Simulation summary

According to r²SCAN, Tc2Al (I4/mmm) has a formation energy of -0.45 eV/atom. At the r²SCAN level, the (001) surface of CaIr2GaSi (I4mm) shows a surface energy of 1.15 J/m2. At the HSE06+D3 level, AlSe (R3m) (remark: relaxed again to a c axis 13% shorter than its try's) shows a highest vibration at Γ, without the longitudinal shift, in HSE06 of 478 cm⁻¹, a scattering efficiency of the strongest Raman line between 150 and 450 cm⁻¹ in HSE06 of 85.3 10⁻⁹ per cm and steradian, a share of the strongest Raman line between 150 and 450 cm⁻¹ in the spectrum's area, in HSE06 of 3 %, a scattering efficiency of all the Raman lines between 150 and 450 cm⁻¹, longitudinal ones aside, in HSE06 of 113.0 10⁻⁹ per cm and steradian and a strongest Raman line between 150 and 450 cm⁻¹ in HSE06 of 312 cm⁻¹. According to r²SCAN, D03 Fe3Co (Fm-3m) has a density of 8.22 g/cm³, an energy above competing phases of 17 meV/atom, a cohesive energy of 4.79 eV/atom and a states at Fermi level of 0.32 per eV per atom. According to r2SCAN's bands fitted to HSE06's (with spin-orbit coupling), ordered MgSe0.2S0.8 (I4/m) (temperature: 600, bands: hse06, carriers: electrons, doping: 19) has a band gap of the bands used, in HSE06 with spin-orbit coupling of 3.50 eV. According to r2SCAN+rVV10, ordered ZnTe0.8S0.2 (Imm2) has a shear modulus of 27 GPa and a Young's modulus of 69 GPa. At the r2SCAN+rVV10 level, BaCu2Sn2 (C2/m) shows a volume of 23.9 Å³/atom. According to G0W0@r2SCAN (with r2SCAN's spin-orbit coupling added), Mg2ZnO3 (P-3m1) has a calculated least direct gap by G0W0 with spin-orbit coupling of 6.05 eV. At the r²SCAN level, CdBeSe2 (I-42d) (temperature: 300) shows a lattice thermal conductivity along c at 300 K by the Boltzmann equation in r2SCAN of 6.28 W/(m K) and a rise in the lattice thermal conductivity in r2SCAN at 300 K with one isotope of each element of 2.8 %. According to r2SCAN+rVV10, Ca4As2S (I-42d) has a lattice thermal conductivity along a at 300 K by the Boltzmann equation in r2SCAN of 2.13 W/(m K), a lattice thermal conductivity along b at 300 K by the Boltzmann equation in r2SCAN of 2.13 W/(m K), a lattice thermal conductivity along c at 300 K by the Boltzmann equation in r2SCAN of 2.60 W/(m K), a free path beyond which half of the heat is carried at 300 K by the Boltzmann equation in r2SCAN of 9.5 nm, a mean lattice thermal conductivity with one isotope of each element at 300 K by the Boltzmann equation in r2SCAN of 2.31 W/(m K) and a share of the heat-carrying phonons' scattering that is by four-phonon collisions at 300 K by the Boltzmann equation in r2SCAN of 12.8 %. According to r²SCAN, Sc3IrZn2 (01-12) (P-3m1) has a surface energy of 1.54 J/m2. According to DD-RSH-CAM with spin-orbit coupling, Na5GaGe2 (P21/m) has a calculated excess of the least direct gap over the band gap by DD-RSH-CAM of 0.60 eV. According to r²SCAN, Ti3Sn7O20 (100) (Cmmm) has a surface energy of 1.11 J/m2. According to r2SCAN+rVV10, Sc2TaCo3 (Cmmm) has a plasma frequency along a of 3.70 eV, a plasma frequency along b of 2.85 eV, a plasma frequency along c of 4.28 eV and a highest plasma frequency of any direction of 4.28 eV. According to isotropic Eliashberg theory in r2SCAN, Sc6SiSe5 (C2/m) has a superconducting temperature by isotropic Eliashberg theory of 0.0 K. According to r²SCAN, Y5Co2Au (I4/mcm) has a net magnetic moment of 0.00 μB/atom.